First-principles data

With r²SCAN + SOC, we obtain for mobile holes (h⁺) in MgCdTe₂ (magnesium cadmium telluride) in R3m, rhombohedral a peak τ-scaled power factor σS²/τ at 300 K of 6.7 ×10¹⁰ W/(m K² s), a peak τ-scaled power factor σS²/τ at 600 K of 18 ×10¹⁰ W/(m K² s) and a peak τ-scaled power factor σS²/τ at 900 K of 31 ×10¹⁰ W/(m K² s).
Calculations on Ge4SeS3 in P-1 with r²SCAN and r²SCAN+rVV10 yield an electronic contribution to the dielectric constant of 11.2, a lattice contribution to the static dielectric constant of 7.19, a n of 3.35, an optical birefringence of 0.119, a sub-bandgap reflectance of 0.292 and an electronic contribution to the polarizability of 32.1 Å³ per formula unit.
With r²SCAN+rVV10, we obtain for GaAl₂Sb₃ (gallium aluminum antimonide) in Cc, monoclinic a frequency of the highest phonon mode of 333 cm⁻¹, a highest LO phonon frequency at Γ of 329 cm⁻¹, a mean phonon frequency of 182 cm⁻¹, a θD (from mean phonon frequency) of 350 K, a largest phonon DOS gap of 79 cm⁻¹ and a ZPE of 33.9 meV/atom.
With r2SCAN, we obtain for ZnSiTeO₆ in P-31c, trigonal a Zn root mean square displacement (1D RMSD) at 298 K of 0.083 Å, a Si root mean square displacement (1D RMSD) at 298 K of 0.059 Å, a Te root mean square displacement (1D RMSD) at 298 K of 0.054 Å and an O root mean square displacement (1D RMSD) at 298 K of 0.068 Å.
With r²SCAN + SOC, we obtain for mobile holes (h⁺) in Lu₂O₄ in C2/m, monoclinic a peak τ-scaled power factor σS²/τ at 300 K of 11 ×10¹⁰ W/(m K² s), a peak τ-scaled power factor σS²/τ at 600 K of 33 ×10¹⁰ W/(m K² s) and a peak τ-scaled power factor σS²/τ at 900 K of 46 ×10¹⁰ W/(m K² s).
Calculations on CuHgInTe₃ (copper mercury indium telluride) in Cm, monoclinic with r²SCAN+rVV10 (remark: without LO-TO splitting) yield a highest Γ-point phonon frequency of 178 cm⁻¹.
With r²SCAN+rVV10, we obtain for Cs3CdCl5 in I4/mcm an rms vibrational amplitude of cesium in the c direction at 298 K of 0.190 Å, a u_rms,⊥c(Cs, 298 K) of 0.161 Å, an rms vibrational amplitude of cadmium in the c direction at 298 K of 0.136 Å, a u_rms,⊥c(Cd, 298 K) of 0.173 Å, an rms vibrational amplitude of chlorine in the c direction at 298 K of 0.201 Å and a u_rms,⊥c(Cl, 298 K) of 0.191 Å.
Calculations on SrNiOS in P4/nmm with r2SCAN yield an rms vibrational amplitude of strontium in the c direction at 298 K of 0.133 Å, a u_rms,⊥c(Sr, 298 K) of 0.096 Å, an rms vibrational amplitude of nickel in the c direction at 298 K of 0.090 Å, a u_rms,⊥c(Ni, 298 K) of 0.091 Å, an rms vibrational amplitude of oxygen in the c direction at 298 K of 0.154 Å and a u_rms,⊥c(O, 298 K) of 0.092 Å.
With r²SCAN + SOC, we obtain for electrons in Bi12GeO20 in I23 a Seebeck coefficient (1e+18 cm⁻³ doping, 300 K) of -541 μV/K, a Seebeck coefficient (1e+19 cm⁻³ doping, 300 K) of -344 μV/K, a Seebeck coefficient (1e+20 cm⁻³ doping, 300 K) of -160 μV/K and a Seebeck coefficient (1e+21 cm⁻³ doping, 300 K) of -43 μV/K.
With r2SCAN, we obtain for Ga₄SnO₇ (gallium tin oxide) in Pmn2₁, orthorhombic a Kurtz–Perry effective second-harmonic generation coefficient dKP of 1.28 pm/V, a d_max for E(2ω) ∥ E(ω) of 1.90 pm/V and a Miller's ratio of 0.078 pm/V.
Calculations on SmPdSb2 in P4/nmm with r2SCAN yield an electron-phonon resistivity at 300 K of 53.0 μΩ·cm.
Calculations on mobile electrons in HgCu₂SiSe₂S₂ in Fmm2, orthorhombic with r²SCAN + SOC (remark: The undoped crystal's own electrons and holes change the coefficient by 10 μV/K or more up to 10¹⁸ per cm³ at 600 K and up to 10¹⁹ at 900 K, and the second set's often at heavier doping and lower temperature too. Those values hang on the gap, and on giving electrons and holes the same relaxation time. r2SCAN usually makes a gap too narrow. HSE06 gives these bands a gap of 1.30 eV) yield a Seebeck coefficient (1e+18 cm⁻³ doping, 300 K) of -261 μV/K, a Seebeck coefficient (1e+19 cm⁻³ doping, 300 K) of -103 μV/K and a Seebeck coefficient (1e+20 cm⁻³ doping, 300 K) of -56 μV/K.